{"formula": "Pb4SbSe2Br", "sg": "I4/mmm, tetragonal", "xc": "HISS", "cell volume per atom [Å³/atom]": 31}
{"formula": "NbPd3Zn2", "sg": "P4/mmm", "xc": "GAM", "cell volume per atom [Å³/atom]": 15}
{"formula": "Hf5TiS6", "sg": "P-62m, hexagonal", "case": "biaxially strained by +1% in the (0001) plane", "xc": "hybrid DFT (HSE06)", "cell volume per atom [Å³/atom]": 17}
{"formula": "In2GaP2As", "sg": "Cm", "xc": "DFT (r2SCAN)", "cell volume per atom [Å³/atom]": 25}
{"formula": "V8Cr3W", "sg": "C2/m", "xc": "DFT (r2SCAN)", "cell volume per atom [Å³/atom]": 13}
{"formula": "ScTe2", "sg": "C2/m, monoclinic", "xc": "DFT (PBEsol)", "cell volume per atom [Å³/atom]": 26}
{"formula": "Ga3BN2P2", "sg": "P-4m2, tetragonal", "xc": "DFT (PBEsol)", "cell volume per atom [Å³/atom]": 13}
{"formula": "ordered BePbP0.5As1.5", "sg": "C2, monoclinic", "xc": "N12", "cell volume per atom [Å³/atom]": 22}